First-principles data

tetragonal Sr2AgAu3Ga4 intermetallic (P-4m2) | DFT (r2SCAN) | single-crystal elastic constant C11: 115 GPa | single-crystal elastic constant C12: 37.0 GPa | single-crystal elastic constant C13: 66.6 GPa | single-crystal elastic constant C33: 105 GPa | single-crystal elastic constant C44: 31.4 GPa | single-crystal elastic constant C66: 18.8 GPa